We ran DFT-LDA on Rh₅Cd₂B₂As (P4/mbm, tetragonal) and found that its magnetization M is 0.00 μB/atom. We ran r2SCAN+rVV10 on BeAl₂SnAs₄ (I4̄2m, tetragonal) and found that its ρ_calc is 4.47 g/cm3, its ΔE vs. competing phases is 4 meV per atom and its crystal binding energy relative to isolated atoms is 3.81 eV atom⁻¹. When Y3ScO6 (Ia-3) is calculated with G0W0 from r2SCAN, the computed G₀W₀ gap is 5.94 eV. We ran r2SCAN+rVV10 on Zn2SnSiP4 (I-4) and found that its ρ_calc is 4.07 g/cm3, its ΔE vs. competing phases is 8 meV per atom and its crystal binding energy relative to isolated atoms is 3.55 eV atom⁻¹. When ordered Ga₀.₅Al₀.₅As (R3m, rhombohedral) is calculated with HSE06+D3, the computed band gap is 1.93 eV. We ran r2SCAN meta-GGA on a (213̄1) slab of CaRh₃Ga₂ (P6/mmm, hexagonal) and found that its surface energy per unit area is 1.58 J/m². We ran r2SCAN meta-GGA on NiVO₃ (Cmcm, orthorhombic) and found that its modulus of rigidity (G) is 35 GPa and its modulus of elasticity in tension is 98 GPa. When Ta2Te2O11 (C2/c) is calculated with r2SCAN meta-GGA, the bulk elastic modulus is 122 GPa. When RbCa₂AsI₂ (P3̄m1, trigonal) is calculated with r2SCAN+rVV10, the magnetization M is 0.00 μB/atom. We ran r2SCAN meta-GGA on AgOs₂S₂Cl (I4/mmm, tetragonal) and found that its modulus of rigidity (G) is 27 GPa and its modulus of elasticity in tension is 71 GPa. We ran r2SCAN+rVV10 on LaInSb (P4/nmm, tetragonal) and found that its flatness of the Wulff construction is 1. When Cuᵢ in Li₄BiNb₃O₁₂ (R3, rhombohedral) is calculated with r2SCAN meta-GGA, the interstitial copper binding energy is -0.26 eV, the partial atomic volume of a single added Cu atom is 21.7 Å³ and the Cu-induced change in net cell magnetic moment (one atom added) is 1 Bohr magnetons. When CuHgBeGaTe₄ (I4̄, tetragonal) is calculated with r2SCAN meta-GGA, the volume is 27.9 Å³ per atom. When Mg₄Be₆O(PO₄)₆ (P23, cubic) is calculated with r2SCAN meta-GGA, the bulk elastic modulus is 81 GPa. When CuS2O7 (C2/c) is calculated with r2SCAN+U+rVV10, the ρ_calc is 3.20 g/cm3 and the ΔE vs. competing phases is -28 meV per atom. When NaHfS₂ (P6₃/mmc, hexagonal) is calculated with r2SCAN meta-GGA, the bulk elastic modulus is 67 GPa.